Calculated properties

At the PET-OMat-S (machine-learned potential) level, Ge2IrNi (Pmn2_1, #31) ((001) plane strained biaxially by -2%) shows a ΔE vs. the undeformed cell of 8.697 meV atom⁻¹ and a direction-averaged in-plane stress σ_ip (positive for tension) of -4.500 GPa.
At the r2SCAN level, AsNb4P5Ta2 (Imm2, #44) (ε_[001] = +3%, uniaxial) shows a ΔE vs. the undeformed cell of 9.370 meV atom⁻¹ and a stress along the uniaxial loading direction (positive for tension) of 6.225 GPa.
At the PBEsol level, FeHf2NiO6 (R3, #146) ((0001) plane strained biaxially by +4.5%) (remark: doubtful) shows a ΔE vs. the undeformed cell of 47.27 meV atom⁻¹.
At the WC level, a sheet of SnSe2 (+2.4% uniaxial strain in its plane, at right angles to a shortest lattice vector, other dimensions held) shows a ΔE vs. the undeformed cell of 4.320 meV atom⁻¹ and a 2D uniaxial stress σ (positive in tension) of 1.447 N/m.
At the PBE level, C2Cs2Pt (P-3m1, #164) (ε_[0001] = +4.5%, uniaxial) shows a ΔE vs. the undeformed cell of 39.97 meV atom⁻¹ and a stress along the uniaxial loading direction (positive for tension) of 8.758 GPa.
At the PBEsol level, ordered InP0.5As0.5 (I-42d, #122) ((100) plane strained biaxially by +2.4%) shows a ΔE vs. the undeformed cell of 7.160 meV atom⁻¹ and a direction-averaged in-plane stress σ_ip (positive for tension) of 1.765 GPa.
At the MACE-MPA-0 (machine-learned potential) level, ordered InGa0.5Al0.5O3 (R3, #146) ((11-20) biaxial strain, ε_∥ = +1.5%, ε_⊥ = 0) shows a ΔE vs. the undeformed cell of 6.024 meV atom⁻¹ and a direction-averaged in-plane stress σ_ip (positive for tension) of 5.558 GPa.
According to PET-MAD-S 1.6+D3(BJ) (machine-learned potential), BiSbSeTe2 (Cm, #8) (ε_[100] = -0.8%, uniaxial) has a ΔE vs. the undeformed cell of 0.158 meV atom⁻¹ and a stress along the uniaxial loading direction (positive for tension) of -0.204 GPa.